Computed values

[HSE06 on r2SCAN geometries] amorphous oxide with a metal composition of In:Ga:Zn = 2:1:2, O atom (bonded to 4 In; 3.75 Å from the defect) at an O vacancy (charge 0; the missing O was bonded to 1 In, 1 Ga and 1 Zn; nearest metals Ga at 1.7 Å, Zn at 1.8 Å, Zn at 2.6 Å, In at 2.9 Å and Ga at 3.7 Å) (remark: such values missed their lab check; a learned potential made the glass): C_Q (e²qQ/h) of ¹⁷O = -3.20 MHz
[r2SCAN meta-GGA] amorphous oxide with a metal composition of In:Ga:Zn = 2:1:1, O atom (bonded to 1 In and 3 Zn; 2.85 Å from the defect) at an O vacancy with one H 2.1 Å away (charge -1; as H on metal; the missing O was bonded to 2 In and 1 Ga; the metals nearest to the vacant site are Ga at 1.5 Å, In at 1.7 Å, In at 2.3 Å, Ga at 3.8 Å and In at 3.9 Å) (remark: such values missed their lab check; a learned potential made the glass; metals trap two of the electrons, and in HSE06 such forms are almost never as stable as charge +1): C_Q (e²qQ/h) of ¹⁷O = 3.58 MHz, asymmetry parameter of the nuclear quadrupole interaction = 0.75
[r2SCAN meta-GGA] amorphous oxide with a metal composition of In:Ga:Zn = 2:3:1, O atom (bonded to 1 In and 2 Ga; to 2 In and 1 Ga without the defect; 1.83 Å from the defect) at interstitial H (charge -1; as a hydroxyl; nearest metals Ga at 2.4 Å, Zn at 2.6 Å, In at 2.8 Å, Ga at 3.0 Å and Ga at 3.1 Å) (remark: such values missed their lab check; a learned potential made the glass; metals trap two of the electrons, and in HSE06 such forms are almost never as stable as charge +1; includes a lasting rearrangement of the glass): C_Q (e²qQ/h) of ¹⁷O = 3.22 MHz, asymmetry parameter of the nuclear quadrupole interaction = 0.28
[LAK on r2SCAN geometries] amorphous In-Ga-O with In:Ga = 2:1, O atom (bonded to 4 In at 2.08 to 2.25 Å), defect-free, melt-quenched sample 4 (remark: such values missed their lab check; a learned potential made the glass): C_Q (e²qQ/h) of ¹⁷O = -1.28 MHz